Calculated properties

- a-InGaZnO₄ model prepared by cooling at 3 K/ps, In atom (with a share of the trapped electrons; neighbours O at 2.18, 2.24, 2.40, 2.44 and 2.44 Å; nearest metal Ga at 2.64 Å; 4.46 Å from the defect) at interstitial H (charge -1; as a hydroxyl; nearest metals Ga at 2.4 Å, Zn at 2.6 Å, Ga at 2.6 Å, In at 2.7 Å and In at 2.9 Å): r²SCAN (remark: not checked against measurements; a learned potential made the glass; metals trap two of the electrons, and in HSE06 such forms are almost never as stable as charge +1; includes a lasting rearrangement of the glass; without the cell's charged background, about 0.2 eV higher per unit of positive charge; with the core hole its sign may differ) initial-state ΔBE(In 1s) vs. the In mean in the defect-free film 0.45 eV, initial-state In 1s core-level binding energy shift relative to the same atom in the defect-free structure 0.31 eV